{"formula": "Hf3SiO8", "sg": "Pmm2", "xc": "DFT (PBEsol)", "V/N [A^3/atom]": 10.6}
{"formula": "orthorhombic In3P2As", "sg": "No. 44", "xc": "PBEsol0", "calculated electronic band gap [eV]": 1.52}
{"formula": "BaCaZr2O6", "sg": "Amm2", "xc": "DFT (PBEsol)", "remark": "without LO-TO splitting", "top zone-centre optical mode [cm^-1]": 765}
{"formula": "rhombohedral K3NaCrCl6", "sg": "No. 166", "xc": "r2SCAN meta-GGA", "V/N [A^3/atom]": 28.8}
{"formula": "wurtzite BN", "case": "+1.5% uniaxial strain along [0001]", "xc": "non-SCC DFTB (tight binding)", "E_strained − E_unstrained [meV per atom]": 2.899, "uniaxial tensile stress (negative in compression) [GPa]": 9.400}
{"formula": "PdGe", "sg": "P63mc", "case": "on the lattice of PbGe", "xc": "DFT (PBE)", "density of states N(E) averaged over approximately EF ± 0.2 eV [states/eV per atom]": 0.603}
{"formula": "orthorhombic SrCuOS", "sg": "No. 47", "xc": "DFT (PBEsol)", "remark": "without LO-TO splitting", "top zone-centre optical mode [cm^-1]": 444}
{"formula": "orthorhombic MgAg2", "sg": "No. 71", "case": "-2.25% uniaxial strain along [001]", "xc": "DFT-LDA", "remark": "without LO-TO splitting", "top zone-centre optical mode [cm^-1]": 248}
{"formula": "orthorhombic CsFeS2", "sg": "No. 71", "case": "+0.5% uniaxial strain along [010]", "xc": "r2SCAN+rVV10", "net magnetic moment μ [μB per atom]": 0.00}
{"formula": "Tl4Ga4S3Se5", "sg": "P3m1", "case": "-2% biaxial strain in the (0001) plane", "xc": "PBE+D3(BJ)", "calculated electronic band gap [eV]": 0.36}
{"formula": "half-Heusler ScAuSn", "sg": "No. 216", "xc": "DFT (PBE)", "remark": "doubtful: the gap is so narrow that the bands may be crossed or inverted", "calculated electronic band gap [eV]": 0.13}
{"formula": "trigonal VGe2Sb", "sg": "No. 156", "case": "at 4 GPa", "xc": "r2SCAN+rVV10", "density of states N(E) averaged over approximately EF ± 0.4 eV [states/eV per atom]": 0.590}
{"formula": "monoclinic InAl3N2P2", "sg": "No. 6", "xc": "PET-OMat-S (machine-learned potential)", "bulk modulus B [GPa]": 108}
{"formula": "rhombohedral ScBiO3", "sg": "No. 161", "xc": "HSE03", "calculated minimum vertical band gap [eV]": 4.149}
{"formula": "trigonal In3GaAl2P6", "sg": "No. 156", "xc": "PET-OMat-S+D3(BJ) (machine-learned potential)", "GH [GPa]": 37.34, "isotropic Young's modulus in the Voigt–Reuss–Hill (VRH) scheme [GPa]": 95.81, "C11 [GPa]": 128.7, "C12 [GPa]": 47.84, "C13 [GPa]": 40.24, "C33 [GPa]": 148.4}
{"formula": "Rh", "sg": "Fm-3m", "lab value": "shear modulus 149.19 GPa (298 K, average of experimental values), Poisson's ratio 0.26 (fcc, 298 K, annealed), longitudinal speed of sound 6 km/s, transverse speed of sound 3470 m/s, Debye temperature 478 K (from elastic constants)", "xc": "DFT (PBEsol)", "remark": "doubtful", "GH [GPa]": 172.5, "Poisson's ratio (Voigt–Reuss–Hill average)": 0.253, "polycrystalline longitudinal elastic wave velocity vl [km s⁻¹]": 6.450, "transverse elastic wave velocity in the polycrystal [km s⁻¹]": 3.709, "ΘD (elastic) [K]": 513.4}